| formula | system | functional | remark | lowest segregation energy, referenced to a substitutional site in bulk NiSi (negative values favour segregation) [eV] |
|---|---|---|---|---|
| Mo-for-Ni substitution at the (101) twin interface in MnP-type NiSi | Γ = 1/1.01 atoms/nm² | RPBE | not checked against measurements | -0.06 |